compound & space group & case & functional & remark & result \\
\hline
4H-SiC & P63mc & B on C's site next to a vacancy of Si, on the hexagonal site of Si and the quasi-cubic site of C, net spin 1 μB at charge 0 and 2 μB at charge -1, in a metastable form at charge 0 & HISS + one-dimensional multiphonon theory with HSE06 coupling & the same atoms are lower as another defect; may be a broken-symmetry spin state; from an extrapolated curve; other routes probably dominate; such values missed their lab check badly, and real capture can be far faster & hole trapping cross-section at 300 K, direct multiphonon mechanism, trap charge -1 before capture 1e-19 cm² \\
HCOOH(ad) on a Mo(321) slab preloaded with 1.8 acac ligands per nm² & - & 1.67 nm² cell, acac: acetylacetonate & optB88-vdW//rev-vdW-DF2 & the same calculation in rev-vdW-DF2 missed its lab check on clean surfaces; the layer has a lower arrangement that the search missed; the clean surface's cell may differ in width & ΔΔE_ads vs. clean surface (positive = weaker binding) -0.02 eV \\
NH$_2$/NH-terminated β-Si$_3$N$_4$(0001) (6.0 and 6.0 nm⁻², respectively) & - & etch step (*N)2(*NH)Si(NH2) + HCl(g) → (*N)2(*NH)SiCl + NH3(g) (HCl replacing NH2), 1.50 nm² supercell & RPBE//r2SCAN+rVV10 & not checked against measurements & energy of reaction between the separated reactants and the separated products -0.49 eV; reaction energy before product desorption, relative to the separated reactants -0.51 eV; energy to desorb the gaseous product 0.02 eV \\
YAG (Y3Al5O12) & Ia-3d & Sc on Al's site, on the 16a site with 6 O neighbours at a mean 1.92 Å & DD-RSH-CAM & this charge state isn't settled & shortest Sc–O bond length, q = +2 1.95 Å; off-center displacement of Sc (charge state +2) 0.27 Å; shortest Sc–O bond length, q = +1 2.07 Å; off-center displacement of Sc (charge state +1) 0.02 Å; shortest Sc–O bond length, q = 0 2.06 Å; off-center displacement of Sc (charge state 0) 0.00 Å \\
NiCl$_2$ + PH$_3$ → Ni(PH$_2$)Cl + HCl (gas-phase protonolysis) & - & - & ωB97X-D3(BJ) & - & transition-state entropy relative to the separated reactants at 298 K and 1 bar for the triplet pathway -121.6 J/(mol K); ZPE correction to ΔH‡ (triplet surface, relative to separated reactants) -4.4 kJ/mol \\
aminated monoclinic-phase HfO$_2$(001) surface with 3.8 nm⁻² bridging NH$_2$ plus 3.8 nm⁻² bridging OH & - & band of the bend of NH bonded to three Hf (mixed with the twist of NH2 bonded to two Hf; bend of OH bonded to three Hf; the lower in wavenumber of 2 such; 2 modes per cell) at the reacting site after the step N-H* + HfCl4 → N-HfCl3* + HCl, 1.1 nm² surface cell & PBEsol & not checked against measurements; the product may have lower forms & infrared intensity I$_⊥$ (per cell, field perpendicular to the surface plane) 26 km/mol \\
non-crystalline InGaZnO$_4$ formed by cooling at 3 kelvin per picosecond & - & Zn atom (bonded to 4 O; to 5 O without the defect; 3.64 Å from the defect) at interstitial H (charge -1; as H on metal; nearest metals Ga at 1.8 Å, In at 1.9 Å, Ga at 2.6 Å, In at 2.8 Å and Zn at 3.5 Å) & HSE06 on r2SCAN geometries & such values missed their lab check; a learned potential made the glass; usually not the lowest form at this charge; includes a lasting rearrangement of the glass & C_Q(⁶⁷Zn) -29.5 MHz \\
cubic indium oxide & - & ($\mathrm{Mo_{In}}$ + $\mathrm{N_{O}}$) complex, charge +2, C1 symmetry, local vibrational mode: the 3rd highest of 4 found about its light atoms, mostly of atoms other than the defect's N, in a phonon gap & r2SCAN & - & squared amplitude of the normalised mass-weighted eigenvector on one O atom at a distance of 2.73 Å from the defect N 0.14; fraction of the mode's kinetic energy on a Mo atom 1.75 Å from the defect's N atom 0.14; mode KE fraction on one nearby O 0.13; fraction of the mode's kinetic energy localized on the defect's N atom 0.05; squared amplitude of the normalised mass-weighted eigenvector on one O atom at a distance of 2.64 Å from the defect N 0.05 \\
wet-chemical oxidation of the Ge-Ge bond in the germanium model cluster Ge(OH)$_3$-GeH$_3$ by aqueous H$_2$O$_2$ containing HF & - & extra explicit H2O: 3, etchant: 1 M and preassociated, oxidation: multistep & ωB97M-V/C-PCM//B3LYP-D4 & this method missed its lab check & Gibbs energy change ΔG for forming the prereaction complex from the separated reactants at 25 °C 14.5 kJ/mol; ΔG‡(TS1) vs. separated reactants, Ge-O forms, Ge-Ge breaks, 2 H transfers, 25 °C 75.2 kJ/mol; G(intermediate) − G(separated reactants) at 25 °C (bond cleaved, no new bond in its place) 37.7 kJ/mol; Gibbs energy of the second transition state relative to the separated reactants (Ge-O forms, O-O breaks and 3 H transfers, 25 °C) 114.1 kJ/mol; ΔG of the product complex vs. separated reactants (25 °C) -362.4 kJ/mol \\
otherwise hydrogen-covered InN(0001) surface & - & reaction Ga(C2H5)3(g) + NH2* → NH(Ga(C2H5)2)* + C2H6(g) (exchange with a surface group; the two bonds swap partners) at a surface In atom, H coverage of 3/4 monolayer, adjacent In-H group, surface supercell of 1.30 nm² & r2SCAN+rVV10 & the surface rearranged as it relaxed & interatomic distance of the newly created Ga-N bond in the reaction product 1.85 Å \\
Al$_2$O$_3$(1-102) (α phase, clean surface) & - & ordered monolayer of the carboxylic acid C9H18O2 (R-COOH → RCOO* + H*, R = octyl, H* on a surface anion) & BEEF-vdW on rev-vdW-DF2 geometries & not checked against measurements; a small difference, which magnifies errors & reaction energy per additional molecule as coverage goes from 2.74 to 4.11 nm⁻² (negative if favourable) -3.2 eV \\
α-cristobalite SiO$_2$(101) with a single-silanol surface concentration of 4.9 × 10¹⁴ cm⁻² & - & reaction O-H* + SiMe4 → O-SiMe3* + CH4 (first ligand exchange), cell area 1.63 nm² & r2SCAN+rVV10 & - & Si–O interatomic distance for the new bond in the product structure 1.67 Å \\
ordered Hf$_{0.5}$Zr$_{0.5}$O$_2$ & Pc, no. 7 & ($\mathrm{Al_{Zr}}$ + $\mathrm{Si_{Hf}}$) complex, polar orthorhombic phase, alternating Hf/Zr (001) layers, charge state 0, S = 1/2, approximately C1 symmetry & DD-PBE0 on HSE06 geometries & a lower, rearranged state exists & total spin population on the Al atoms 0.00 electrons; total spin population on the Hf atoms 0.00 electrons; total spin population on the O atoms 1.02 electrons; total spin population on the Si atoms -0.01 electrons; total spin population on the Zr atoms -0.01 electrons \\
O at an interstitial site in amorphous In-Zn oxide (In:Zn = 1:5 at. ratio) & - & - & DD-PBE0 & a learned potential made the glass; not checked against measurements; it may sooner change its charge at most sites; a lower hop is often missed & standard deviation over sites of the lowest single-hop barrier (charge -2, the spare oxide ion moves on) 0.39 eV; standard deviation over sites of the lowest single-hop barrier (charge 0, the O-O bond passes to another pair of O) 0.22 eV \\
a-InZnO (In:Zn = 1:2) & - & Zn atom (bonded to 4 O at 1.98 to 2.04 Å) (the higher in coupling of 2 such), defect-free, melt-quenched sample 7 & LAK on r2SCAN geometries & such values missed their lab check; a learned potential made the glass & C_Q(⁶⁷Zn) -9.6 MHz \\
AlAs (F-43m) with 6.25% of the As atoms replaced by Ge (1.4×10²¹ cm⁻³) & - & without spin-orbit coupling, periodic arrangement of neutral dopant atoms, undoped bulk r2SCAN cell dimensions & TASK on r2SCAN geometries & not checked against measurements & doping-induced valence band edge shift (aligned at the host cores) 0.323 eV; spectral weight retained by the valence band edge 80 %; Ge character of the VBM 20 %; ΔE$_C$ on doping (host-core aligned) 0.078 eV; spectral weight P$_{Km}$(k) of the conduction band edge state 99 %; Ge-projected weight of the conduction-band edge 2.5 % \\